{"formula": "orthorhombic calcium metagermanate perovskite", "xc": "DFT-r2SCAN", "shear modulus [GPa]": 116, "Young's modulus [GPa]": 292, "experiment": "shear modulus = 109 GPa (perovskite, isotropic aggregate)"}
{"formula": "AmCrB4", "sg": "Cmmm", "xc": "DFT-r2SCAN", "shear modulus [GPa]": 185, "Young's modulus [GPa]": 415}
{"formula": "Zr2HgGe2Te2", "sg": "No. 139", "xc": "DFT-r2SCAN", "shear modulus [GPa]": 26, "Young's modulus [GPa]": 63}
{"formula": "Cu3Si (tricopper silicide)", "sg": "No. 139", "xc": "DFT-r2SCAN", "shear modulus [GPa]": 66, "Young's modulus [GPa]": 176}
{"formula": "V2WRu9", "sg": "No. 160", "xc": "DFT-r2SCAN", "shear modulus [GPa]": 137, "Young's modulus [GPa]": 356}
{"formula": "CsZnSb", "sg": "No. 187", "xc": "r2SCAN+rVV10", "shear modulus [GPa]": 19, "Young's modulus [GPa]": 47}
{"formula": "Cu2GaTe3", "sg": "No. 9", "xc": "r2SCAN+rVV10", "shear modulus [GPa]": 20, "Young's modulus [GPa]": 54}
{"formula": "EuMg2N2", "sg": "No. 164", "xc": "DFT-r2SCAN", "shear modulus [GPa]": 77.7, "Young's modulus [GPa]": 188}
{"formula": "VReB", "sg": "Ima2", "xc": "DFT-r2SCAN", "shear modulus [GPa]": 181, "Young's modulus [GPa]": 459}
{"formula": "ThCoIrSi2", "sg": "No. 129", "xc": "DFT-r2SCAN", "shear modulus [GPa]": 65, "Young's modulus [GPa]": 175}
{"formula": "Zr3Pt3Sb4", "sg": "No. 220", "xc": "r2SCAN+rVV10", "shear modulus [GPa]": 57, "Young's modulus [GPa]": 150}
{"formula": "HgGeTeO6", "sg": "No. 149", "xc": "DFT-r2SCAN", "shear modulus [GPa]": 38, "Young's modulus [GPa]": 105}